Calculated properties

r²SCAN+rVV10 run on triclinic C₁₄H₁₄N₂O₄Zn in P1̄, No. 2 finished: m_e* (15° from [100]) = 4.1 m₀, electron effective mass at 17° from the normal to the ac plane = 5.4 m₀, effective electron mass at 19° to the [11̄1] direction = 11 m₀
r²SCAN+rVV10 run on La5Si2As2 in Cmce finished: bulk modulus B = 66.4 GPa
r²SCAN+rVV10 run on tetragonal BaMnBiF in P4/nmm, No. 129 finished: modulus of rigidity = 25.4 GPa, E = 64.2 GPa, Poisson ratio (ν) = 0.26, ρ = 6.96 g/cm³, bulk modulus B = 44.2 GPa, universal elastic anisotropy index = 0.98
DFT (r2SCAN) run on cubic MgNbRuRh in F4̄3m, No. 216 finished: real part of the dielectric constant at a wavelength of 633 nm = 9.8, ε″(633 nm) = 22
DFT (r2SCAN) run on V2RhPd3 in Pmm2 finished: calculated E_g = 0.00 eV
DFT (r2SCAN) run on MnPt2Zn in Pmmm finished: N(E_F) including spin-orbit coupling = 0.25 per eV per atom, cohesive energy including spin-orbit coupling = 4.42 eV atom⁻¹
r²SCAN+U run on triclinic MgMnP₂O₇ in P1̄, No. 2 finished: stiffness matrix element C11 = 171 GPa, stiffness matrix element C12 = 108 GPa, stiffness matrix element C13 = 87.8 GPa, stiffness matrix element C22 = 241 GPa, stiffness matrix element C23 = 60.2 GPa, stiffness matrix element C33 = 187 GPa
r²SCAN+rVV10 run on trigonal RbZnRuCl₆ in P312, No. 149 finished: saturation magnetic polarisation J_s = 0.047 T